Computed values

Q: What does r2SCAN give for ThRuAl (Pnma, No. 62)?
A: The average partial charge on thorium by Bader partitioning is 1.40 e, the average partial charge on ruthenium by Bader partitioning is -2.40 e and the average partial charge on aluminum by Bader partitioning is 1.00 e.